Calculated properties

r²SCAN gives molybdenum at the coincidence-lattice interface between Ru(0001) and the Si-terminated (111) face of cubic 3C-SiC (substituting on the most open Ru site, one solute atom per 0.76 nm², matched at 4:3 surface cells, rotated by 30°, SiC strained by 1.4% and 1.4%) (remark: not checked against measurements; an idealized interface, with no sites tried inside the SiC) a segregation energy from a substitutional site in bulk Ru (negative if bound) of -0.43 eV.
r²SCAN predicts that V (Im-3m) (remark: not checked against measurements) has a share of the Fermi surface area (open sheets) of 47 % and a share of the Fermi surface area (closed hole pockets) of 52 %.
DD-r2SCAN gives C on Al's site in wurtzite AlN (P63mc) (in its lowest form at each charge) (remark: not checked against measurements) a lowest principal value of the elastic dipole (positive if it expands the crystal) (charge +1, Fermi level at the valence band top) of -21.1 eV, a middle principal value of the elastic dipole (positive if it expands the crystal) (charge +1, Fermi level at the valence band top) of -21.1 eV and a highest principal value of the elastic dipole (positive if it expands the crystal) (charge +1, Fermi level at the valence band top) of -10.5 eV.
r2SCAN with HSE06 band edges predicts that a Ge-on-Ta substitution in orthorhombic Ta3N5 (on the 8f site with 6 N neighbours at a mean 2.09 Å, with the pure elements as reservoirs) (remark: not checked against measurements) has a formation energy with Fermi level in mid gap of 5.11 eV and a most stable charge with Fermi level in mid gap of -1 e.
binary-encounter-Bethe (BEB) theory on Hartree-Fock orbitals with an ωB97M-V threshold predicts that gaseous Ti(SH)2 (name: bis(sulfanyl)titanium) (remark: not checked against measurements; Hartree-Fock's electronic state may differ from DFT's) has a total electron-impact ionization cross section at 8 eV of 0.0206 Å², a total electron-impact ionization cross section at 10 eV of 0.215 Å², a total electron-impact ionization cross section at 12 eV of 1.37 Å², a total electron-impact ionization cross section at 15 eV of 3.41 Å², a total electron-impact ionization cross section at 20 eV of 6.46 Å² and a total electron-impact ionization cross section at 30 eV of 9.87 Å².
transition-state theory on rev-vdW-DF2//r2SCAN+rVV10 predicts that the etch step (*O)3Si(OH) + H2O(g) + H2O(g) → (*O)2Si(OH)2 + *OH + H2O(g) (H2O breaking the Si-O back bond, with a second H2O as the proton's relay) on amorphous SiO2 with 4.1 OH per nm² (at the Si that starts bonded to O at 1.60, O at 1.63, O at 1.64 and O at 1.64 Å, whose 1.64 Å bond breaks, 1.45 nm² cell) (remark: r2SCAN+rVV10 missed its lab check on barriers; a higher saddle may lie on the way; one patch of a glass that a learned potential made; one site of one small amorphous model; the surface is metastable, as it has a lower form) has a log10 of the rate constant of crossing the barrier in s⁻¹ (from the adsorbed state, 25 °C) of -11.2, a log10 of the rate constant of crossing the barrier in s⁻¹ (from the adsorbed state, 250 °C) of -1.6 and a log10 of the rate constant of crossing the barrier in s⁻¹ (from the adsorbed state, 600 °C) of 3.4.
r²SCAN predicts that Σ3 (111)[1-10] symmetric tilt grain boundary of CsCl-structured NiAl with substitutional Co on Al sites (7.04 solute atoms per nm²) has a shortest Co-Ni distance of 2.33 Å, a shortest Co-Al distance of 2.81 Å, a Bader charge of the Co solute of 0.13 e, an expansion normal to the boundary, relative to the clean one of -0.01 Å and a magnetic moment of the Co solute of 1.92 μB.
r²SCAN predicts that interstitial Cu at the core of the 90° Shockley partial dislocation with As core atoms in cubic GaAs (F-43m) (Burgers vector 1/6⟨112⟩, line along ⟨110⟩, glide plane (111), core structure: glide set, with the double-period reconstruction, one defect per 16.0 Å of line) (remark: this method missed its lab check in Si; includes the potential of a charged line, which depends on the cell) has a binding energy to the dislocation (positive if they attract, Fermi level 0.2 eV above the valence band) of 0.58 eV and a binding energy to the dislocation (positive if they attract, Fermi level 0.82 eV above the valence band) of 2.49 eV.
r2SCAN+rVV10 predicts that Nb-site Hf at the (11-20) 180° domain boundary in R3c LiNbO3 (the Y wall, charge -1, defect at (0.5, 0.5, 0.5) of the non-polar parent's rhombohedral cell, one defect per 82 Å² of wall) (remark: not checked against measurements) has a barrier for the same area of wall without the defect of 0.212 eV.
harmonic transition-state theory on rev-vdW-DF2 gives decomposition of adsorbed Rh(PF3)3 to adsorbed Rh(PF3)2 and adsorbed PF3 on the Rh(111) surface (remark: this method missed its lab check on barriers; a bond is so stretched that an adsorbate may be little more than its pieces; the path may not begin at the reactant's pose; no saddle, as the path falls straight to the products) a log10 of the forward rate constant in s⁻¹ (200 °C) of 12.5, a log10 of the forward rate constant in s⁻¹ (300 °C) of 12.5 and a log10 of the forward rate constant in s⁻¹ (400 °C) of 12.5.
optB88-vdW//r2SCAN+rVV10 gives the reaction O-[C3H9Si]* + HfI4 → O-HfI3* + [C3H9Si]I at a full inhibitor layer of (dimethylamino)trimethylsilane (bound by SiMe3(NMe2) + H* → SiC3H9* + C2H7N; 2.5 per nm²), less one molecule per cell, on a-HfO2 slab with 6.7 surface OH per nm² (1.19 nm² cell) (remark: not checked against measurements; one patch of a glass that a learned potential made) a transition-state energy (relative to the separated reactants) of 0.02 eV, an activation barrier (from the adsorbed state) of 1.27 eV, a reaction energy (from the separated reactants to the adsorbed products) of -1.07 eV and a reaction energy (from the separated reactants to the separated products) of -0.47 eV.
r²SCAN predicts that an O atom (bonded to 4 In; 3.50 Å from the defect) at an O vacancy (charge +2; the missing O was bonded to 4 In; nearest metals In at 2.1 Å, In at 2.4 Å, In at 2.5 Å, In at 2.6 Å and Zn at 3.7 Å) in amorphous multicomponent oxide with In, Ga and Zn cations in a mole ratio of 5:1:3 (remark: such values missed their lab check; a learned potential made the glass) has a quadrupole coupling C_Q of ¹⁷O of -0.70 MHz and a field-gradient asymmetry η of 0.60.
rev-vdW-DF2 gives Cu in place of one Ir atom 2.2 Å below the Ir(111) surface (remark: this method missed its lab check on pure metals) a substitution energy (Cu taken from solid Cu, Ir returned to solid Ir) of 0.37 eV and a segregation energy (from the like site 4.4 Å deep, negative if this site is favored) of -0.28 eV.
HSE06 on r2SCAN geometries gives a Zn atom (bonded to 4 O; 3.18 Å from the defect) at an O vacancy holding two H (charge +2; as one H on metal and a hydroxyl; the missing O was bonded to 3 In; nearest metals In at 2.0 Å, In at 2.3 Å, In at 2.6 Å, In at 2.9 Å and In at 3.3 Å) in amorphous multicomponent oxide with In, Ga and Zn cations in a mole ratio of 5:1:6 (remark: such values missed their lab check; a learned potential made the glass) a quadrupole coupling C_Q of ⁶⁷Zn of -10.7 MHz.
r2SCAN+rVV10//rev-vdW-DF2 gives cubic HfZn22 (Fd-3m) (remark: not checked against measurements) an energy of formation of -0.06 eV per atom.
transition-state theory on optB88-vdW//r2SCAN+rVV10 gives the reaction [C4H9O3P]H* + Hf(NMe2)4 → [C4H9O3P]Hf(NMe2)3* + HNMe2 (Hf(NMe2)4 = tetrakis(dimethylamido)hafnium) at a full inhibitor layer of butylphosphonic acid (bound by BuPO3H2 → PC4H10O3* + ½ H2; 5.6 per nm²) on bare TiN(100) (1.78 nm² cell, gas at 10 Pa) (remark: not checked against measurements; from a constrained structure, not a true saddle; with estimated vibrations) a log10 of the reaction probability per collision (250 °C) of -70.8.
RPBE//r2SCAN+rVV10 predicts that the removal of one surface atom as CuH(g) on H-covered Cu(100) at a coverage of 23.7 H atoms/nm², starting from the clean surface (1.01 nm² cell) (remark: not checked against measurements; a rebuilt layer, which a real surface needn't reach; an upper bound) has a removal energy (at the easiest site found, with any ligands taken from the surface) of 2.16 eV.
r²SCAN gives a Ge-on-Si substitution neighboring a H interstitial defect in beta-Si3N4 (charge -1, Cs symmetry, atom: the defect's H, with 1 N as neighbours) a distance H···N (to the nearest acceptor that the N-H faces) of 2.28 Å, a distance N···N (to the nearest acceptor that the N-H faces) of 2.95 Å and an angle N-H···N (to the nearest acceptor that the N-H faces) of 123 degrees.
ωB97M-V//ωB97X-D3(BJ) predicts that the gas-phase dissociative electron attachment e⁻ + As(iPr)Cl2 → As(iPr)Cl + Cl⁻ (remark: not checked against measurements) has a thermochemical threshold energy at 0 K of -0.25 eV.
ωB97M-V//ωB97X-D3(BJ) gives Cl⁻ formation from gaseous AlCl3(C2H4) by electron-induced ion-pair dissociation, leaving AlCl2(C2H4)⁺ (remark: not checked against measurements) a thermochemical threshold energy at 0 K of 7.99 eV.
r2SCAN-D4//ωB97X-D3(BJ) gives the gas-phase dissociative electron attachment e⁻ + Rh(hfac)(CO) → Rh(CO)⁻ + hfac (hfac: hexafluoroacetylacetonato) (remark: not checked against measurements) a thermochemical threshold energy at 0 K of 2.51 eV.
r2SCAN+rVV10 gives wurtzite GaN with Sc on 41.7% of the cation sites ((0001) film at -3% biaxial strain, one quasi-random Ga28Sc20N48 cell) a mean Born effective charge of Ga (perpendicular to c) of 2.69 e, a mean Born effective charge of Ga (along c) of 2.82 e, a mean Born effective charge of Sc (perpendicular to c) of 3.09 e, a mean Born effective charge of Sc (along c) of 3.17 e, a mean Born effective charge of N (perpendicular to c) of -2.86 e and a mean Born effective charge of N (along c) of -2.96 e.
r²SCAN gives an O atom (bonded to 1 In, 1 Ga and 2 Zn; 2.85 Å from the defect) at interstitial H (charge +1; as a hydroxyl; nearest metals Zn at 2.2 Å, In at 2.6 Å, Ga at 2.7 Å, In at 2.8 Å and Ga at 2.9 Å) in non-crystalline InGaZnO4 (remark: not checked against measurements; a learned potential made the glass; without the cell's charged background, about 0.2 eV higher per unit of positive charge; with the core hole its sign may differ) an initial-state O 1s binding-energy shift (relative to its element's mean in the defect-free film) of 0.56 eV and an initial-state O 1s binding-energy shift (relative to the same atom without the defect) of 0.00 eV.
r2SCAN + defect scattering theory gives a Co-on-Al substitution in monoclinic CuAl (C2/m) (the 2d Al site, cell with β = 125°) (remark: not checked against measurements; it's magnetic in only some functionals) a residual resistivity in the dilute limit (averaged over directions) of 8.92 μΩ cm per at.%, a residual resistivity in the dilute limit (along a) of 10.7 μΩ cm per at.%, a residual resistivity in the dilute limit (along b) of 8.09 μΩ cm per at.% and a residual resistivity in the dilute limit (along c) of 6.86 μΩ cm per at.%.